Simulation summary

| Formula | Case | Functional | Remark | Result |
|---|---|---|---|---|
| single gas-phase pair of neutral F and Si atoms | lowest-lying state found, measured from the free-atom dissociation limit | scalar-relativistic CCSD(T) | not checked against measurements | pair interaction energy at an interatomic distance of 0.35 Å 860.4 eV; pair interaction energy at an interatomic distance of 0.4 Å 608.6 eV; pair interaction energy at an interatomic distance of 0.45 Å 444.6 eV; pair interaction energy at an interatomic distance of 0.5 Å 335.3 eV; pair interaction energy at an interatomic distance of 0.6 Å 207.6 eV; pair interaction energy at an interatomic distance of 0.7 Å 132.0 eV |
| single gas-phase pair of neutral Sb and Au atoms | lowest-lying state found, measured from the free-atom dissociation limit | scalar-relativistic MP2 | not checked against measurements | pair interaction energy at an interatomic distance of 0.9 Å 524.0 eV; pair interaction energy at an interatomic distance of 1 Å 333.1 eV; pair interaction energy at an interatomic distance of 1.1 Å 215.1 eV; pair interaction energy at an interatomic distance of 1.2 Å 139.4 eV; pair interaction energy at an interatomic distance of 1.3 Å 89.11 eV; pair interaction energy at an interatomic distance of 1.4 Å 56.23 eV |